MoOBr3 on (110)-oriented tetragonal MoSi2 with a mixed Mo/Si terminating layer | optB88-vdW//rev-vdW-DF2 (remark: the same calculation in rev-vdW-DF2 missed its lab check on binding energies) | harmonic Gibbs free energy of adsorption at 10 Pa and 200 °C -3.33 eV | harmonic Gibbs free energy of adsorption at 10 Pa and 300 °C -3.02 eV | harmonic Gibbs free energy of adsorption at 10 Pa and 400 °C -2.71 eV
CHCOH adsorbed on the Ni(111) surface | RPBE//rev-vdW-DF2 (remark: the same calculation in rev-vdW-DF2 missed its lab check on binding energies) | harmonic Gibbs free energy of adsorption at 10 Pa and 200 °C -0.98 eV | harmonic Gibbs free energy of adsorption at 10 Pa and 300 °C -0.70 eV | harmonic Gibbs free energy of adsorption at 10 Pa and 400 °C -0.43 eV
CH2NH adsorbed on W(110) | rev-vdW-DF2 (remark: this method missed its lab check on binding energies) | harmonic Gibbs free energy of adsorption at 10 Pa and 200 °C -1.52 eV | harmonic Gibbs free energy of adsorption at 10 Pa and 300 °C -1.25 eV | harmonic Gibbs free energy of adsorption at 10 Pa and 400 °C -0.98 eV
Al(CH3)F2 adsorbed on the Mo(110) surface | RPBE//rev-vdW-DF2 (remark: the same calculation in rev-vdW-DF2 missed its lab check on binding energies; some starts fell apart, so it may be short-lived) | harmonic Gibbs free energy of adsorption at 10 Pa and 200 °C 0.21 eV | harmonic Gibbs free energy of adsorption at 10 Pa and 300 °C 0.47 eV | harmonic Gibbs free energy of adsorption at 10 Pa and 400 °C 0.73 eV
cyclic surface species [CH(SiCl3)CHCHCHCH] on the Si termination of TaSi2(10-12) | rev-vdW-DF2 (remark: this method missed its lab check on binding energies) | harmonic Gibbs free energy of adsorption at 10 Pa and 200 °C 0.21 eV | harmonic Gibbs free energy of adsorption at 10 Pa and 300 °C 0.52 eV | harmonic Gibbs free energy of adsorption at 10 Pa and 400 °C 0.83 eV
adsorbed AlF3 on Al-terminated Al3Ti(110) | RPBE//rev-vdW-DF2 (remark: the same calculation in rev-vdW-DF2 missed its lab check on binding energies) | harmonic Gibbs free energy of adsorption at 10 Pa and 200 °C -0.32 eV | harmonic Gibbs free energy of adsorption at 10 Pa and 300 °C -0.06 eV | harmonic Gibbs free energy of adsorption at 10 Pa and 400 °C 0.19 eV
AlCl3 adsorbed on Al/Ir-terminated IrAl(110) | r²SCAN+rVV10//rev-vdW-DF2 (remark: the same calculation in rev-vdW-DF2 missed its lab check on binding energies) | harmonic Gibbs free energy of adsorption at 10 Pa and 200 °C -1.02 eV | harmonic Gibbs free energy of adsorption at 10 Pa and 300 °C -0.77 eV | harmonic Gibbs free energy of adsorption at 10 Pa and 400 °C -0.52 eV
Al(C2H5)2I on Al-terminated θ-CuAl2(001) | RPBE//rev-vdW-DF2 (remark: the same calculation in rev-vdW-DF2 missed its lab check on binding energies) | harmonic Gibbs free energy of adsorption at 10 Pa and 200 °C 0.81 eV | harmonic Gibbs free energy of adsorption at 10 Pa and 300 °C 1.08 eV | harmonic Gibbs free energy of adsorption at 10 Pa and 400 °C 1.35 eV
SiO adsorbed on the Ru(0001) surface | RPBE//rev-vdW-DF2 (remark: the same calculation in rev-vdW-DF2 missed its lab check on binding energies) | harmonic Gibbs free energy of adsorption at 10 Pa and 200 °C -0.92 eV | harmonic Gibbs free energy of adsorption at 10 Pa and 300 °C -0.68 eV | harmonic Gibbs free energy of adsorption at 10 Pa and 400 °C -0.44 eV
Cu(P(CH3)3)(acac) adsorbed on Cu(111), acac: acetylacetonate | optB88-vdW//rev-vdW-DF2 (remark: the same calculation in rev-vdW-DF2 missed its lab check on binding energies) | harmonic Gibbs free energy of adsorption at 10 Pa and 200 °C -0.61 eV | harmonic Gibbs free energy of adsorption at 10 Pa and 300 °C -0.32 eV | harmonic Gibbs free energy of adsorption at 10 Pa and 400 °C -0.04 eV
atomic F adsorbed on Si-terminated ZrSi2(021) (axes c < a < b) | optB88-vdW//rev-vdW-DF2 (remark: the same calculation in rev-vdW-DF2 missed its lab check on binding energies) | harmonic Gibbs free energy of adsorption at 10 Pa and 200 °C -4.31 eV | harmonic Gibbs free energy of adsorption at 10 Pa and 300 °C -4.10 eV | harmonic Gibbs free energy of adsorption at 10 Pa and 400 °C -3.89 eV
NiI2* on the Ni-terminated δ-Ni2Si(100) surface (axes b < a < c) | r²SCAN+rVV10//rev-vdW-DF2 (remark: the same calculation in rev-vdW-DF2 missed its lab check on binding energies; some starts fell apart, so it may be short-lived) | harmonic Gibbs free energy of adsorption at 10 Pa and 200 °C -3.23 eV | harmonic Gibbs free energy of adsorption at 10 Pa and 300 °C -2.96 eV | harmonic Gibbs free energy of adsorption at 10 Pa and 400 °C -2.68 eV